1. bare Cu(111), C atom (in CH3; bonded to 3 H, and to 3 Cu of the surface; one of 2 alike) of the adsorbed product of the step AlMe2* → AlMe* + Me* (earlier: AlMe3 monomer dissociates at its bond to Me), coverage 1.14 per nm²: PBEsol ΔSCF on r2SCAN+rVV10 geometries (remark: not checked against measurements; the product may have lower forms) core-level C 1s binding-energy shift (relative to C bonded to 3 H and Al in gaseous AlMe3, after adding the adsorbate-free surface's work function) -0.78 eV
2. ScAl7N8 (#8), strontium-on-aluminum substitution, ordered alloy, Wyckoff position 2a, coordinated by 4 N at an average distance of 1.91 Å: hybrid DFT (HSE06) (remark: the host's gap may be too narrow; not checked against measurements) transition level above valence band (0/-1) 1.29 eV, transition level below conduction band (0/-1) 4.06 eV
3. reactant complex of the gas-phase protolysis ScCp2Cl + CH3CH2OH → Sc(CH3CH2O)Cp2 + HCl, spin multiplicity 1: ωB97X-D3(BJ) Sc-Cl distance (bond that the reaction breaks) 2.44 Å, Sc-Cl Mayer bond order (bond that the reaction breaks) 0.89, H-O distance (bond that the reaction breaks) 0.97 Å, H-O Mayer bond order (bond that the reaction breaks) 0.89, Sc-O distance (bond that the reaction forms) 2.28 Å, Sc-O Mayer bond order (bond that the reaction forms) 0.34
4. bare molybdenum (110) substrate, band of the in-plane vibration of H bonded to three Mo (mixed with the up-and-down vibration of H bonded to three Mo; the higher in wavenumber of 2 such; one mode per cell) at the reacting site after the step NMe2* → MeN=CH2* + H* (earlier: NMe2 is adsorbed alone), cell area 1.1 nm²: r2SCAN+rVV10 (remark: not checked against measurements; the product may have lower forms) infrared intensity (per cell, field normal to the surface) 0.2 km/mol
5. gas-phase dissociative ionization e⁻ + SiBr(NMe2)2 → SiBr(NMe2) + NMe2⁺ (rearranged) + 2 e⁻: ωB97M-V//ωB97X-D3(BJ) (remark: not checked against measurements) thermochemical threshold energy at 0 K 7.58 eV
6. a-BN (sp²), reaction B-N + H2S → B-SH + H-N of one molecule with one B-N bond, one 1.48 Å bond screened for low saddle-point and product energies, nearest neighbours 3 N for the attacked B and 3 B for the leaving N, whose remaining bonds lie 102° and 143° from this one: r2SCAN+rVV10 (remark: not checked against measurements; the glass is a bond-switching model) energy of the molecule beside the bond before it reacts (relative to the free gas and the empty glass) -0.53 eV
7. polar orthorhombic (Pca21) Hf0.5Zr0.5O2 with Ho on 18.8% of the cation sites and compensating vacancies on 4.69% of the O sites, stress-free, one quasi-random Hf13Zr13Ho6O61 cell: DFT (PBEsol) (remark: not checked against measurements; the polar phase is strongly distorted; a more distorted form of the stress-free polar phase is lower; 4f levels left out) computed band gap (counting any defect levels) 3.74 eV
8. indium gallium oxide (amorphous, 1 In per 5 Ga), O atom (of a hydroxyl; neighbours Ga at 1.84 Å (which has 4 O), In at 2.15 Å (6 O); H at 0.987 Å; 0.99 Å from the defect) at interstitial H (charge +1; as a hydroxyl; nearest metals Ga at 2.2 Å, Ga at 2.5 Å, In at 2.6 Å, Ga at 2.8 Å and Ga at 3.0 Å): DFT (r2SCAN) (remark: such values missed their lab check; a learned potential made the glass) quadrupole coupling C_Q of ¹⁷O 6.07 MHz, field-gradient asymmetry η 0.70
9. Ga2O3 (amorphous), Ga atom (bonded to 4 O; 3.91 Å from the defect) at an O vacancy holding one H (charge -1; as H on metal; the missing O was bonded to 3 Ga; nearest metals Ga at 1.7 Å, Ga at 1.7 Å, Ga at 2.0 Å, Ga at 3.3 Å and Ga at 3.3 Å): LAK on r2SCAN geometries (remark: such values missed their lab check; a learned potential made the glass; metals trap two of the electrons; the sign means little, as η is near 1) quadrupole coupling C_Q of ⁷¹Ga 14.2 MHz
10. SiH3Cl* → SiH2Cl* + H* on Cl-precovered, Si-terminated CoSi2(111) (9.9 Cl/nm²), surface cell area 1.12 nm²: optB88-vdW//rev-vdW-DF2 (remark: the same calculation in rev-vdW-DF2 missed its lab check on clean surfaces' barriers; the surface itself rearranges; the layer has a lower arrangement that the search missed; the layer rearranges into a higher form than its reference, and a lower one may exist; may include a further rebuilding of the surface; DFT didn't follow the whole path) activation barrier from the adsorbed reactant 1.44 eV
11. amorphous In-Ga-Zn-O (In:Ga:Zn = 2:1:3), Zn atom (bonded to 5 O; to 4 O without the defect; 3.97 Å from the defect) at an O vacancy holding two H (charge 0; as two H on metals; the missing O was bonded to 4 In; nearest metals In at 2.2 Å, In at 2.3 Å, In at 2.4 Å, In at 2.8 Å and Zn at 3.0 Å): DFT (r2SCAN) (remark: such values missed their lab check; a learned potential made the glass) quadrupole coupling C_Q of ⁶⁷Zn -32.3 MHz, field-gradient asymmetry η 0.64
12. HfO2(-111) (monoclinic phase), bare surface modified by O → S exchange at 3.1 nm⁻², recoil ejection of HfS from the surface, HfS with its bridging ligands kicked collectively along the outward normal, 4 Hf–O + 1 Hf–S + 1 S–Hf bonds to the surface, Hf depth 1.48 Å below the top atom, cell area 1.31 nm², 0 K: DFT (r2SCAN) mean length of its Hf-O bonds to the surface (before the kick) 2.09 Å, length of its Hf-S bond to the surface (before the kick) 2.64 Å, length of its S-Hf bond to the surface (before the kick) 2.44 Å, Hf-S bond length within the group (before the kick) 2.45 Å, total Bader charge of the group (before the kick) 1.39 e, Bader charge of the kicked Hf (before the kick) 2.46 e